YNiRhSn (F-43m, No. 216) / r2SCAN / permittivity at 633 nm (ε1) 1.5 / permittivity at 633 nm (ε2) 16